{"formula": "β-Ga2O3", "case": "rhenium dopant on a gallium site (Re_Ga), charge +2, spin 1, on the Ga site with 6 O at a mean 2.00 Å, about C1 symmetry, nucleus: Ga with 6 O at 1.90 to 2.18 Å, 3.14 Å from the atom with the most spin", "xc": "PBEsol on HSE06 geometries", "e²qQ/h for ⁶⁹Ga [MHz]": 11.8, "spin density integrated over the atom's Voronoi cell [electrons]": 0.015}